DFT results

TaMo3SeTe7, freestanding sheet
functional: PBE+D3(BJ)
remark: doubtful
vacuum work function: 4.47 eV

cubic Sr2HfTiO6 [Fm-3m, #225], +0.8% biaxial strain in the (111) plane
functional: DFT-PBE
remark: doubtful
orientationally averaged effective hole mass (harmonic average): 1.252 m₀